DFT results

Formula	Space group	Theory	Lattice constant a [Å]	Lattice constant c [Å]
InSb	#156	DFT (PBEsol)	4.601	7.577